Calculated properties

1. La2GaAl5 in Amm2: PBEsol density of states within about 0.4 eV of the Fermi level 0.349 states/eV per atom
2. MgTiF6 in R-3, Bi substituting for Mg, 1 in 4: LDA net spin moment of the cell 1 μB, largest spin moment on one atom 0.266 μB
3. tetragonal FeCoPd2As2 in P-4m2: OFR2 (remark: doubtful) density of states within about 0.4 eV of the Fermi level 0.606 states/eV per atom, spin polarisation near the Fermi level -40.17 %, largest spin moment on one atom 1.652 μB
4. (001) orthorhombic Mn3P surface in Cmcm, t_film = 3.4 Å: r2SCAN (remark: not the ground state) work function 3.79 eV